1. free-standing (011) slab of polar orthorhombic (Pca21) ZrO₂ with 8 cation layers, polar axis c, with 1 × (O replaced by NH) on each face per 38 Å² cell, faces named by its polarization as cut: r2SCAN+rVV10 (remark: not checked against measurements; the film left that phase as it relaxed, and what it became depends on the search) effective co-ordination number of cation layer 7, counting inwards from the face with positive bound polarisation charge 6.4, effective co-ordination number of cation layer 8, counting inwards from the face with positive bound polarisation charge 5.6